Calculated properties

amorphous In-Ga-Zn oxide (In:Ga:Zn = 3:1:1), O atom (bonded to 3 In; 2.96 Å from the defect) at an O vacancy holding one H (charge +1; as H on metal; the missing O was bonded to 2 In and 2 Zn; nearest metals Zn at 1.7 Å, Zn at 1.8 Å, In at 2.5 Å, In at 2.7 Å and Zn at 3.6 Å); r2SCAN meta-GGA (remark: not checked against measurements; a learned potential made the glass; without the cell's charged background, about 0.2 eV higher per unit of positive charge; with the core hole its sign may differ); initial-state O 1s binding-energy shift (relative to its element's mean in the defect-free film) -0.15 eV; initial-state O 1s binding-energy shift (relative to the same atom without the defect) 0.18 eV
paraguanajuatite (dibismuth triselenide), substitutional Ni impurity at the Bi site (Ni_Bi); r²SCAN+rVV10 with HSE06 band edges (remark: a further charge may be stable; this method missed its lab check); highest stable charge 0.00 e; lowest stable charge -1 e
As on Mo's site in free-standing monolayer 2H-MoS2; r²SCAN+rVV10+SOC (remark: such values missed their lab check); transition level above valence band (+1/0) 0.01 eV; transition level below conduction band (+1/0) 1.72 eV; transition level relative to the vacuum level (+1/0) -6.11 eV; transition level above valence band (0/-1) 0.89 eV; transition level below conduction band (0/-1) 0.84 eV; transition level relative to the vacuum level (0/-1) -5.24 eV
AlMo3 in Pm-3n, vacancy-mediated migration of Y, occupying the Mo lattice site, associated with a missing Mo atom; PBEsol on r²SCAN geometries (remark: not checked against measurements); solute-vacancy binding energy (positive if they attract) 1.62 eV